First-principles data

Ta_2 cluster on α-Al$_{2}$O$_{3}$(0001) hydroxylated with 15.3 bridging OH per nm² by r2SCAN+rVV10 (remark: this method missed its lab check; reactions weren't searched for, so a lower one may exist) → ΔE (surface-bond-breaking vs lowest-energy intact configuration) -2.30 eV
6-atom Mn cluster on bare distorted cubic TaN(100) by PBEsol (remark: a soft, vacancy-free slab, unlike the real crystal; the same calculation in r2SCAN+rVV10 missed its lab check; reactions weren't searched for, so a lower one may exist) → ΔE (surface-bond-breaking vs lowest-energy intact configuration) -0.19 eV
Ta_5 on β-Mo$_{2}$N-structured tetragonal W$_{2}$N(001), bare surface by PBEsol (remark: the surface is metastable, as it has a lower form; the same calculation in r2SCAN+rVV10 missed its lab check; reactions weren't searched for, so a lower one may exist) → ΔE (surface-bond-breaking vs lowest-energy intact configuration) -2.45 eV
6-atom Al cluster supported on α-cristobalite SiO$_{2}$(101) with a single-silanol density of 4.9 nm⁻² by r2SCAN+rVV10 (remark: this method missed its lab check; reactions weren't searched for, so a lower one may exist) → ΔE (surface-bond-breaking vs lowest-energy intact configuration) -1.25 eV